{"formula": "SiH3SiH2SiH2(ads) on Si-terminated t-MoSi2(112) (O precoverage = 12.1 nm⁻²)", "case": "cell cross-section 1.24 nm^2", "xc": "r²SCAN+rVV10//rev-vdW-DF2", "remark": "the same calculation in rev-vdW-DF2 missed its lab check on clean surfaces; the surface itself rearranges; the layer has a lower arrangement that the search missed; may include a further rebuilding of the surface", "reaction energy of formation from gaseous SiH4 and gaseous H2 [eV]": -0.39, "adsorption energy relative to that on the clean surface (positive = destabilized) [eV]": 0.65}